Simulation summary

gaseous GaH2(SiMe3), name: dihydrido(trimethylsilyl)gallium / binary-encounter-Bethe (BEB) theory on Hartree-Fock orbitals with an ωB97M-V threshold (remark: not checked against measurements) / maximum total electron-impact ionization cross section 16.0 Å² / electron energy E_max at peak ionization cross section 69 eV
gaseous NbBr2, name: niobium dibromide / binary-encounter-Bethe (BEB) theory on Hartree-Fock orbitals with an ωB97M-V threshold (remark: not checked against measurements; Hartree-Fock's electronic state may differ from DFT's) / maximum total electron-impact ionization cross section 12.7 Å² / electron energy E_max at peak ionization cross section 62 eV
gaseous InH2(SMe), name: dihydrido(methanethiolato)indium / binary-encounter-Bethe (BEB) theory on Hartree-Fock orbitals with an ωB97M-V threshold (remark: not checked against measurements) / maximum total electron-impact ionization cross section 11.6 Å² / electron energy E_max at peak ionization cross section 67 eV
gaseous In(NMe3), name: (trimethylamine)indium / binary-encounter-Bethe (BEB) theory on Hartree-Fock orbitals with an ωB97M-V threshold (remark: not checked against measurements) / maximum total electron-impact ionization cross section 15.8 Å² / electron energy E_max at peak ionization cross section 67 eV
gaseous SiF(OSiH3), name: fluoro(siloxo)silicon / binary-encounter-Bethe (BEB) theory on Hartree-Fock orbitals with an ωB97M-V threshold (remark: not checked against measurements) / maximum total electron-impact ionization cross section 8.63 Å² / electron energy E_max at peak ionization cross section 78 eV
gaseous BF3(py), name: trifluoro(pyridine)boron / binary-encounter-Bethe (BEB) theory on Hartree-Fock orbitals with an ωB97M-V threshold (remark: not checked against measurements) / maximum total electron-impact ionization cross section 14.5 Å² / electron energy E_max at peak ionization cross section 96 eV
gaseous GaHI2, name: hydridodiiodogallium / binary-encounter-Bethe (BEB) theory on Hartree-Fock orbitals with an ωB97M-V threshold (remark: not checked against measurements) / maximum total electron-impact ionization cross section 13.5 Å² / electron energy E_max at peak ionization cross section 56 eV
gaseous In(NH2)2, name: diamidoindium / binary-encounter-Bethe (BEB) theory on Hartree-Fock orbitals with an ωB97M-V threshold (remark: not checked against measurements) / maximum total electron-impact ionization cross section 9.40 Å² / electron energy E_max at peak ionization cross section 78 eV
gaseous HfCpCl, name: chloro(cyclopentadienyl)hafnium / binary-encounter-Bethe (BEB) theory on Hartree-Fock orbitals with an ωB97M-V threshold (remark: not checked against measurements; Hartree-Fock's electronic state may differ from DFT's; a ground state's spin is unsure; spin-contaminated) / maximum total electron-impact ionization cross section 18.9 Å² / electron energy E_max at peak ionization cross section 68 eV
gaseous Si(NMe2)3, name: tris(dimethylamido)silicon / binary-encounter-Bethe (BEB) theory on Hartree-Fock orbitals with an ωB97M-V threshold (remark: not checked against measurements) / maximum total electron-impact ionization cross section 26.3 Å² / electron energy E_max at peak ionization cross section 74 eV
gaseous Se(SH), name: (sulfanyl)selenium / binary-encounter-Bethe (BEB) theory on Hartree-Fock orbitals with an ωB97M-V threshold (remark: not checked against measurements) / maximum total electron-impact ionization cross section 8.15 Å² / electron energy E_max at peak ionization cross section 59 eV
gaseous MnO2, name: manganese dioxide / binary-encounter-Bethe (BEB) theory on Hartree-Fock orbitals with an ωB97M-V threshold (remark: not checked against measurements; its ionization threshold is unsure; Hartree-Fock's electronic state may differ from DFT's) / maximum total electron-impact ionization cross section 5.35 Å² / electron energy E_max at peak ionization cross section 108 eV
gaseous MoCp2Me2, name: bis(cyclopentadienyl)dimethylmolybdenum / binary-encounter-Bethe (BEB) theory on Hartree-Fock orbitals with an ωB97M-V threshold (remark: not checked against measurements; Hartree-Fock's electronic state may differ from DFT's) / maximum total electron-impact ionization cross section 34.1 Å² / electron energy E_max at peak ionization cross section 72 eV
gaseous SiF3(OPh), name: trifluoro(phenoxy)silane / binary-encounter-Bethe (BEB) theory on Hartree-Fock orbitals with an ωB97M-V threshold (remark: not checked against measurements) / maximum total electron-impact ionization cross section 17.2 Å² / electron energy E_max at peak ionization cross section 90 eV
gaseous InMe2(OtBu), name: (tert-butoxo)dimethylindium / binary-encounter-Bethe (BEB) theory on Hartree-Fock orbitals with an ωB97M-V threshold (remark: not checked against measurements) / maximum total electron-impact ionization cross section 22.0 Å² / electron energy E_max at peak ionization cross section 78 eV
gaseous AlMe(SH), name: methyl(sulfanyl)aluminium / binary-encounter-Bethe (BEB) theory on Hartree-Fock orbitals with an ωB97M-V threshold (remark: not checked against measurements) / maximum total electron-impact ionization cross section 10.6 Å² / electron energy E_max at peak ionization cross section 59 eV
gaseous ZnEt(nPr), name: ethyl(propyl)zinc / binary-encounter-Bethe (BEB) theory on Hartree-Fock orbitals with an ωB97M-V threshold (remark: not checked against measurements) / maximum total electron-impact ionization cross section 16.8 Å² / electron energy E_max at peak ionization cross section 76 eV
gaseous SbCl2(SH), name: dichloro(sulfanyl)antimony / binary-encounter-Bethe (BEB) theory on Hartree-Fock orbitals with an ωB97M-V threshold (remark: not checked against measurements) / maximum total electron-impact ionization cross section 14.0 Å² / electron energy E_max at peak ionization cross section 64 eV
gaseous SiOF2, name: difluorooxosilicon / binary-encounter-Bethe (BEB) theory on Hartree-Fock orbitals with an ωB97M-V threshold / maximum total electron-impact ionization cross section 5.63 Å²
gaseous GaHEt2, name: diethylhydridogallium / binary-encounter-Bethe (BEB) theory on Hartree-Fock orbitals with an ωB97M-V threshold (remark: not checked against measurements) / maximum total electron-impact ionization cross section 14.8 Å² / electron energy E_max at peak ionization cross section 73 eV
gaseous SiCl2(NH3), name: amminedichlorosilicon / binary-encounter-Bethe (BEB) theory on Hartree-Fock orbitals with an ωB97M-V threshold (remark: not checked against measurements) / maximum total electron-impact ionization cross section 12.8 Å² / electron energy E_max at peak ionization cross section 66 eV
gaseous CH2OMe, name: methoxymethyl radical / binary-encounter-Bethe (BEB) theory on Hartree-Fock orbitals with an ωB97M-V threshold / maximum total electron-impact ionization cross section 6.89 Å²
gaseous ZnMe(NHtBu), name: (tert-butylamido)(methyl)zinc / binary-encounter-Bethe (BEB) theory on Hartree-Fock orbitals with an ωB97M-V threshold (remark: not checked against measurements) / maximum total electron-impact ionization cross section 18.8 Å² / electron energy E_max at peak ionization cross section 78 eV
gaseous StBu, name: tert-butanethiyl radical / binary-encounter-Bethe (BEB) theory on Hartree-Fock orbitals with an ωB97M-V threshold / maximum total electron-impact ionization cross section 14.0 Å²
gaseous Nb(NEt2)2, name: bis(diethylamido)niobium / binary-encounter-Bethe (BEB) theory on Hartree-Fock orbitals with an ωB97M-V threshold (remark: not checked against measurements; Hartree-Fock's electronic state may differ from DFT's) / maximum total electron-impact ionization cross section 31.5 Å² / electron energy E_max at peak ionization cross section 74 eV
gaseous PH2(OiPr), name: isopropoxyphosphine / binary-encounter-Bethe (BEB) theory on Hartree-Fock orbitals with an ωB97M-V threshold (remark: not checked against measurements) / maximum total electron-impact ionization cross section 13.1 Å² / electron energy E_max at peak ionization cross section 76 eV
gaseous GaF2I, name: difluoroiodogallium / binary-encounter-Bethe (BEB) theory on Hartree-Fock orbitals with an ωB97M-V threshold (remark: not checked against measurements) / maximum total electron-impact ionization cross section 8.62 Å² / electron energy E_max at peak ionization cross section 82 eV
gaseous Te2, name: ditellurium / binary-encounter-Bethe (BEB) theory on Hartree-Fock orbitals with an ωB97M-V threshold (remark: not checked against measurements; its ionization threshold is unsure) / maximum total electron-impact ionization cross section 11.8 Å² / electron energy E_max at peak ionization cross section 46 eV
gaseous SiH2I2, name: diiodosilane / binary-encounter-Bethe (BEB) theory on Hartree-Fock orbitals with an ωB97M-V threshold (remark: not checked against measurements) / maximum total electron-impact ionization cross section 14.1 Å² / electron energy E_max at peak ionization cross section 56 eV
gaseous MgH(iPr), name: hydrido(isopropyl)magnesium / binary-encounter-Bethe (BEB) theory on Hartree-Fock orbitals with an ωB97M-V threshold (remark: not checked against measurements) / maximum total electron-impact ionization cross section 12.1 Å² / electron energy E_max at peak ionization cross section 64 eV
gaseous PdH2, name: palladium dihydride / binary-encounter-Bethe (BEB) theory on Hartree-Fock orbitals with an ωB97M-V threshold (remark: not checked against measurements; Hartree-Fock's electronic state may differ from DFT's; a species has a lower, rearranged form) / maximum total electron-impact ionization cross section 5.92 Å² / electron energy E_max at peak ionization cross section 78 eV
gaseous SiMe2(nPr), name: dimethyl(propyl)silicon / binary-encounter-Bethe (BEB) theory on Hartree-Fock orbitals with an ωB97M-V threshold (remark: not checked against measurements) / maximum total electron-impact ionization cross section 17.6 Å² / electron energy E_max at peak ionization cross section 70 eV